| formula | space group | case | functional | remark | energy change of the overall reaction per etched atom [eV] |
|---|---|---|---|---|---|
| fluorinated α-Al2O3(0001), with 15.3 F per nm² | - | reaction Al* + 3 F* + DME(g) → Al vacancy + AlF3(DME)(g) (DME = 1,2-dimethoxyethane) at a top Al atom (originally bonded to 3 O and 3 F), 1.37 nm² cell | RPBE//r2SCAN+rVV10 | not checked against measurements | 1.55 |
| GaF3 in its bulk form | R-3c | etch reaction GaF3(s) + 2 NH3(g) → GaF3(NH3)2(g) | ωB97M-V//r2SCAN+rVV10 | only r2SCAN+rVV10 has a lab check's verdict | 0.14 |
| In2O3 in its bulk form | Ia-3 | etch reaction 1/2 In2O3(s) + 3 HCl(g) + NMe3(g) → InCl3(NMe3)(g) + 1.5 H2O(g) | ωB97M-V//r2SCAN+rVV10 | only r2SCAN+rVV10 has a lab check's verdict; the last uptake includes an O atom's return to its site | -1.78 |
| LiF in its bulk form | Fm-3m | etch reaction LiF(s) + pyridine(g) → LiF(py)(g) (py = pyridine) | r2SCAN+rVV10 | - | 2.05 |
| adatom-bearing Cu(111) | - | reaction Cu* + 2 CH3COOH(g) → Cu(CH3COO)2(g) + H2(g) at the added Cu atom (originally bonded to 3 Cu), A = 1.37 nm² per surface cell | RPBE//r2SCAN+rVV10 | not checked against measurements | 0.74 |
| Ru(0001) with an adatom | - | reaction Ru* + 3 Hacac(g) → Ru(acac)3(g) + 1.5 H2(g) at the added Ru atom (originally bonded to 3 Ru), 1.57 nm² cell | rev-vdW-DF2//r2SCAN+rVV10 | not checked against measurements; its electronic state is in doubt | -0.57 |
| HfF4(100) | - | reaction Hf* + 4 F* + TMEDA(g) → Hf vacancy + HfF4(TMEDA)(g) (TMEDA = tetramethylethylenediamine) at a top Hf atom (originally bonded to 6 F), 1.52 nm² cell | rev-vdW-DF2//r2SCAN+rVV10 | not checked against measurements | 0.84 |
| bulk ZnF2 | P42/mnm | etch reaction ZnF2(s) + 2 Hhfac(g) → Zn(hfac)2(g) + 2 HF(g) | rev-vdW-DF2//r2SCAN+rVV10 | only r2SCAN+rVV10 has a lab check's verdict; a structure isn't fully relaxed | 1.16 |
| (0001) LaF3 | - | reaction La* + 3 F* + H2(g) → La vacancy + LaHF2(g) + HF(g) at a top La atom (originally bonded to 9 F), A = 1.33 nm² per surface cell | r2SCAN+rVV10 | this method missed its lab check on which materials etch | 8.81 |
| InF3(01-12) | - | reaction In* + 3 F* + HNMe2(g) → In vacancy + InF2(NMe2)(g) + HF(g) at a top In atom (originally bonded to 6 F), 1.17 nm² cell | ωB97M-V//r2SCAN+rVV10 | r2SCAN+rVV10 missed its lab check on which materials etch | 5.26 |
| non-crystalline AlOF | - | reaction Al* + 3 F* + pyridine(g) → Al vacancy + AlF3(py)(g) (py = pyridine) at a top Al atom (originally bonded to 4 F and 2 O), restructured surface, 1.39 nm² supercell | RPBE//r2SCAN+rVV10 | not checked against measurements; one site of one small amorphous model | 1.51 |
| (10-14) MgCl2 | - | reaction Mg* + 2 Cl* + Hacac(g) → Mg vacancy + MgCl(acac)(g) + HCl(g) at a top Mg atom (originally bonded to 5 Cl), A = 1.56 nm² per surface cell | r2SCAN+rVV10 | this method missed its lab check on which materials etch | 2.70 |